First-principles data

Task: estimate the rVV10 result for MgSiTe3 (R3m).
Answer: lattice constant a 3.985 Å and lattice constant c 31.07 Å

Task: estimate the r2SCAN meta-GGA result for lead on the molybdenum site (Pb_Mo) in WMoGeSi3 (No. 99) (1/4 substitution).
Answer: lattice constant a 3.322 Å, lattice constant c 7.973 Å, mean distance from the doped site to its 10 nearest neighbours 2.829 Å and change in volume per atom 6.158 %

Task: estimate the GGA-PBEsol result for Co substituting for Fe in LiFeO2 (I41/amd) (1 in 8).
Answer: lattice constant a 3.978 Å, lattice constant c 8.163 Å, mean distance from the doped site to its 6 nearest neighbours 1.924 Å and change in volume per atom -0.122 %

Task: estimate the GGA-PBE result for Mg4CdO5 (No. 71).
Answer: lattice constant a 3.072 Å, lattice constant b 4.398 Å, lattice constant c 15.55 Å, density 4.577 g/cm³, mean distance to the nearest neighbour 2.122 Å and shortest distance between two atoms 2.080 Å

Q: What does PBE+D3(BJ) give for TaSnSe4 (P2/m)?
A: The lattice constant a is 5.915 Å, the lattice constant b is 3.628 Å, the lattice constant c is 6.770 Å, the density is 7.037 g/cm³, the mean distance to the nearest neighbour is 2.620 Å and the β of the conventional cell is 91.31 °.

Q: What does GGA-PBEsol give for FePd (No. 166)?
A: The lattice constant a is 2.678 Å, the lattice constant c is 12.87 Å, the density is 10.11 g/cm³, the mean distance to the nearest neighbour is 2.644 Å and the shortest distance between two atoms is 2.644 Å.

Q: What does GGA-PBE give for cadmium on the gold site (Cd_Au) in AuAlS2 (No. 194) (25% Cd doping)?
A: The lattice constant a is 3.560 Å, the lattice constant c is 14.74 Å, the mean distance from the doped site to its 2 nearest neighbours is 2.679 Å and the change in volume per atom is 1.951 %.

Task: estimate the GGA-PBE result for IrSnO4 (Cmmm).
Answer: lattice constant a 6.638 Å, lattice constant b 6.662 Å, lattice constant c 3.231 Å, density 8.715 g/cm³, mean distance to the nearest neighbour 2.025 Å and shortest distance between two atoms 2.010 Å

Q: What does GGA-PBEsol give for Li substituting for Zn in Zn2C (Pnnm) (1 in 16)?
A: The lattice constant a is 4.758 Å, the lattice constant b is 4.759 Å, the lattice constant c is 3.242 Å, the mean distance from the doped site to its 3 nearest neighbours is 2.193 Å and the change in volume per atom is -0.172 %.

Q: What does GGA-PBE give for aluminum on the nickel site (Al_Ni) in B20 NiSi (No. 198) (12.5% Al doping)?
A: The lattice constant a is 4.616 Å, the mean distance from the doped site to its 7 nearest neighbours is 2.630 Å and the change in volume per atom is 6.256 %.

Q: What does GGA-PBE give for indium on the cadmium site (In_Cd) (4-fold site) in inverse spinel Cd2SnO4 (No. 74) (1/8 substitution)?
A: The lattice constant a is 6.543 Å, the lattice constant b is 6.593 Å, the lattice constant c is 9.551 Å, the mean distance from the doped site to its 4 nearest neighbours is 2.166 Å and the change in volume per atom is 0.339 %.

Task: estimate the r2SCAN meta-GGA result for phosphorus on the arsenic site (P_As) (site 7 of 8) in InGa3As4 (No. 156) (1/24 substitution).
Answer: lattice constant a 4.063 Å, lattice constant c 26.91 Å, mean distance from the doped site to its 4 nearest neighbours 2.410 Å and change in volume per atom -0.503 %